Calculated properties

Task: estimate the r2SCAN+SOC result for Mo substituting for Pt in PtIn2 (Fm-3m) (1 in 8) (remark: doubtful).
Answer: near-Fermi-level density of states (DOS, window half-width ≈ 0.4 eV) 0.419 states/eV per atom

Task: estimate the PBEsol result for VMo2RuCN (#44) (remark: doubtful: this method may have relaxed the cell to another structure than the given one).
Answer: near-Fermi-level density of states (DOS, window half-width ≈ 0.4 eV) 0.714 states/eV per atom and Mo3RuCN–V3RuCN mixing energy (Imm2 endmembers as reference) 8.352 meV/atom

Q: What does HSE06 give for Zr3TiAs4 (#156)?
A: The near-Fermi-level density of states (DOS, window half-width ≈ 0.4 eV) is 0.310 states/eV per atom.

Q: What does LDA give for CaLaNi4In2 (#25)?
A: The near-Fermi-level density of states (DOS, window half-width ≈ 0.4 eV) is 0.762 states/eV per atom.

Q: What does optPBE-vdW give for neutral interstitial La (La_i) in LaAuSi (#194) (periodic cell with 24 atoms)?
A: The near-Fermi-level density of states (DOS, window half-width ≈ 0.4 eV) is 0.507 states/eV per atom.

Q: What does r2SCAN give for Sc substituting for Zr (Sc_Zr) in Zr2Pd9Al (#123) (substitution level 1/4)?
A: The near-Fermi-level density of states (DOS, window half-width ≈ 0.4 eV) is 0.412 states/eV per atom.

Q: What does r2SCAN give for Hf2Se3Te (#156)?
A: The near-Fermi-level density of states (DOS, window half-width ≈ 0.4 eV) is 0.142 states/eV per atom.

Q: What does vdW-DF2 give for a neutral Si vacancy (V_Si) (next to 6 Ni, 1 Ru and 6 Si) in RuNi3Si4 (#146) (periodic cell with 32 atoms)?
A: The near-Fermi-level density of states (DOS, window half-width ≈ 0.4 eV) is 0.304 states/eV per atom.